Simulation summary

Ni₅MnSi (P4/mmm) by r2SCAN meta-GGA => electric field gradient (EFG) V_zz at manganese nuclei -0.80 ×10²¹ V/m², asymmetry parameter η of the Mn EFG tensor 0.00, absolute value of the nuclear quadrupole coupling constant of manganese 6.35 MHz, highest ν_NQR(Mn) 1.90 MHz, electric field gradient (EFG) V_zz at silicon nuclei 0.64 ×10²¹ V/m², asymmetry parameter η of the Si EFG tensor 0.00